When Hf3Zr3N4O6 (space group Cm) is calculated with LDA, the calculated largest energy gap near the Fermi level is 2.707 eV and the calculated HOMO-LUMO energy gap ΔE_HL is 2.707 eV.

We ran GGA-PBEsol on layered perovskite potassium tetrafluoromanganate(II) and found that its calculated largest energy gap near the Fermi level is 2.065 eV and its calculated HOMO-LUMO energy gap ΔE_HL is 2.065 eV.

We ran PBE0@PBE on the neutral O self-interstitial (Oᵢ) in Y₂TaNbO₈ (space group C2) (24-atom cell) and found that its calculated largest energy gap near the Fermi level is 6.064 eV and its calculated HOMO-LUMO energy gap ΔE_HL is 6.064 eV.

We ran HSE on InAlAsSb (space group R3m) and found that its calculated largest energy gap near the Fermi level is 0.678 eV and its calculated HOMO-LUMO energy gap ΔE_HL is 0.678 eV.

We ran r²SCAN on Ga on the Si site (Ga_Si) (site 1 of 2) in Mg₄SnGeSi₂N₈ (space group P1) (1 in 4) and found that its calculated largest energy gap near the Fermi level is 2.918 eV and its calculated HOMO-LUMO energy gap ΔE_HL is 0.064 eV.

We ran PBE+D3 on the neutral Hg self-interstitial (Hgᵢ) in CdHgTe₂ (space group P4̄m2) (32-atom cell) and found that its calculated largest energy gap near the Fermi level is 0.324 eV and its calculated HOMO-LUMO energy gap ΔE_HL is 0.324 eV.

We ran HSE on N on the O site (N_O) (site 2 of 3) in BTO (space group Pmm2) (under +0.8% of biaxial strain in the (100) plane, 1 in 24) (remark: doubtful) and found that its calculated largest energy gap near the Fermi level is 2.000 eV. Experimentally, BaTiO3 (P4mm) has a band gap of 3.3 eV (n-type).

When Ge substituting for P in xenotime YPO4 (space group I41/amd) (1 in 6) is calculated with SCAN, the calculated largest energy gap near the Fermi level is 6.207 eV and the calculated HOMO-LUMO energy gap ΔE_HL is 0.000 eV. As measured, undoped YPO4 (I41/amd) has a band gap of 8.1 eV.

When N on the O site (N_O) (next to 2 Hf) in HZO (space group P4̄m2) (under -1% of biaxial strain in the (001) plane, 6.25% N) is calculated with GGA-PBE, the calculated largest energy gap near the Fermi level is 3.251 eV and the calculated HOMO-LUMO energy gap ΔE_HL is 0.189 eV.

We ran GGA-PBE on Se on the Cl site (Se_Cl) in Mg₂AsCl (space group P3m1) (under -1.2% of biaxial strain in the (0001) plane (on the ordered crystal's own axes), 1 in 9) and found that its calculated largest energy gap near the Fermi level is 1.220 eV and its calculated HOMO-LUMO energy gap ΔE_HL is 0.000 eV.

We ran HSE06@PBE on N on the O site (N_O) (site 2 of 6) in Ga₄SnSiO₁₀ (space group Amm2) (10% N) (remark: doubtful) and found that its calculated largest energy gap near the Fermi level is 1.710 eV.

When MgZnO₂ (space group R3̄m) is calculated with HSE06@PBE, the calculated largest energy gap near the Fermi level is 4.174 eV and the calculated HOMO-LUMO energy gap ΔE_HL is 4.174 eV. Experimentally, Mg0.5Zn0.5O (alloy) has a band gap of 4.5 eV (film).

We ran PBE+D3(BJ) on Al on the Si site (Al_Si) in GeSiN₂O (space group Cm) (16.7% Al) and found that its calculated largest energy gap near the Fermi level is 3.215 eV and its calculated HOMO-LUMO energy gap ΔE_HL is 0.000 eV.

We ran GGA-PBEsol on neutral In on the Cu site (In_Cu) in Cu₂InScO₄ (space group P3̄m1) (32-atom cell) and found that its calculated largest energy gap near the Fermi level is 0.484 eV and its calculated HOMO-LUMO energy gap ΔE_HL is 0.484 eV.

We ran PBEsol+D3(BJ) on α-cristobalite silica and found that its calculated largest energy gap near the Fermi level is 5.830 eV and its calculated HOMO-LUMO energy gap ΔE_HL is 5.830 eV. As measured, SiO2 (amorphous) has a band gap of 8.9 eV (approximate).

When Ge on the Ga site (Ge_Ga) (site 3 of 3) in InGa₃Al₂N₆ (space group Cm) (16.7% Ge) is calculated with GGA-PBE, the calculated largest energy gap near the Fermi level is 1.488 eV and the calculated HOMO-LUMO energy gap ΔE_HL is 0.000 eV.

When 15R-silicon carbide is calculated with LDA, the calculated largest energy gap near the Fermi level is 1.909 eV and the calculated HOMO-LUMO energy gap ΔE_HL is 1.909 eV. As measured, it has a band gap of 3.0 eV (15R, indirect).

We ran HSE06@PBE on HfZrS₃Se (space group P3m1) and found that its calculated largest energy gap near the Fermi level is 1.411 eV and its calculated HOMO-LUMO energy gap ΔE_HL is 1.411 eV.

We ran HSE06@PBE on O on the F site (O_F) (1-fold site) in thallium tetrafluoroaluminate (space group I4/mcm) (1 in 16) and found that its calculated largest energy gap near the Fermi level is 3.114 eV, its calculated HOMO-LUMO energy gap ΔE_HL is 1.487 eV and its largest local magnetic moment (spin contribution) is 0.283 μB.

When a neutral Al monovacancy (V_Al) (site 2 of 2) in ScGaAlN₃ (space group P3m1) (36-atom cell) is calculated with PW91 (remark: doubtful: the moment doesn't fit the electron count, so bands are partly filled on this k-mesh), the calculated largest energy gap near the Fermi level is 2.190 eV and the calculated HOMO-LUMO energy gap ΔE_HL is 0.000 eV.

We ran LDA on a neutral Al vacancy (next to 1 As and 3 P) in Al2PAs (space group R3m) (28-atom cell) (remark: doubtful: the moment doesn't fit the electron count, so bands are partly filled on this k-mesh) and found that its calculated largest energy gap near the Fermi level is 1.277 eV and its calculated HOMO-LUMO energy gap ΔE_HL is 0.000 eV.

When InGa₃Se₂S₂ (space group P3m1) is calculated with HSE06@PBE, the calculated largest energy gap near the Fermi level is 1.703 eV and the calculated HOMO-LUMO energy gap ΔE_HL is 1.703 eV.

When Se on the Te site (Se_Te) in chalcopyrite copper gallium telluride (space group I4̄2d) (1 in 16) is calculated with GGA-PBEsol, the calculated largest energy gap near the Fermi level is 0.310 eV and the calculated HOMO-LUMO energy gap ΔE_HL is 0.310 eV. Measurements on undoped CuGaTe2 (chalcopyrite, I-42d) find a band gap of 1.23 eV.

When a neutral O monovacancy (V_O) in B1 cadmium oxide (32-atom cell) is calculated with LDA, the calculated largest energy gap near the Fermi level is 0.288 eV and the calculated HOMO-LUMO energy gap ΔE_HL is 0.288 eV. As measured, undoped CdO (Fm-3m) has an optical gap of 2.2 eV.